| Formula | Space group | Theory | G_VRH [GPa] | VRH Young's modulus [GPa] | Voigt-Reuss-Hill Poisson ratio ν_VRH | Isotropic aggregate V_P [km/s] | Isotropic aggregate V_S [km/s] | Elastic-constant Debye temperature T_D [K] |
|---|---|---|---|---|---|---|---|---|
| TaMoB (tantalum molybdenum boride) | No. 63 | PET-OMat-S (machine-learned potential) | 158.4 | 395.9 | 0.250 | 6.202 | 3.580 | 504.7 |